Within r2SCAN, Sr2Au3Zn4Sn [P-4m2, tetragonal] is found to have a bare intraband plasma frequency ħω_p of 4.76 eV, a minimum Drude plasma frequency over polarization directions of 2.40 eV, a lowest plasmon energy ħω_pl of 10.98 eV, a −Re(ε)/Im(ε) at a wavelength of 633 nm of 0.54, an opaque-surface solar absorptance α_sol of 30 % and a T_vis of a 10 nm film of 23 %.